Compound	System	Theory	Remark	Result
O/W(110) with 14.2 O per nm² added to the bare surface	one impact of a neutral 15 eV Ar atom, 0° incidence, line of flight 1.43 Å from an O atom sitting 1.2 Å above the top and 1.75 Å from another O atom sitting 1.2 Å above the top, T_slab = 0 K, depths below the topmost host atom (negative above)	r2SCAN molecular dynamics	one trajectory, not a mean	projectile depth at 64.6 fs -2.19 angstrom; projectile depth at 77.4 fs -2.84 angstrom; projectile depth at 89.4 fs -3.48 angstrom; projectile depth at 101.3 fs -4.12 angstrom; projectile depth at 113.1 fs -4.76 angstrom
α-cristobalite SiO₂(101) surface carrying 4.9 OCH₃ per nm²	one impact of a neutral 25 eV Ar atom, θ = 0°, aim point 0.1 Å from the topmost Si atom, impact parameters 1.24 Å to H at 1.9 Å above the top and 1.33 Å to C at 0.8 Å above the top, T = 0 K, depth positive below the host's topmost atom and negative above	r2SCAN molecular dynamics	one trajectory, not a mean	projectile depth at 1.2 fs -4.58 angstrom; projectile depth at 7.1 fs -3.93 angstrom; projectile depth at 13 fs -3.28 angstrom; projectile depth at 19 fs -2.65 angstrom; projectile depth at 25.2 fs -2.03 angstrom; projectile depth at 33 fs -1.36 angstrom
bare Si(100)-p(2×2) surface with asymmetric dimers	one impact of a neutral 25 eV Ne atom, normal incidence, impact parameters 1.79 Å to top-layer Si and 0.84 Å to Si at depth 1.4 Å, slab at 0 K, depth measured from the topmost host atom, positive inward	r2SCAN molecular dynamics	one trajectory, not a mean	projectile depth at 25.1 fs 0.68 angstrom; projectile depth at 28.5 fs 0.99 angstrom; projectile depth at 50.1 fs 1.52 angstrom; projectile depth at 87 fs 1.18 angstrom; projectile depth at 128.5 fs 0.15 angstrom; projectile depth at 167.9 fs -1.58 angstrom
uncovered MgO(100) substrate	one impact of a neutral 25 eV H atom, incident along the normal, on a line that passes 1.09 Å from O at the top and 1.11 Å from Mg at the top, slab at 0 K, at the moment of the greatest force on the projectile	r2SCAN molecular dynamics	the slab is thin for this impact; one trajectory, not a mean	projectile depth d below the host's uppermost atom (d < 0 above it) 4.56 angstrom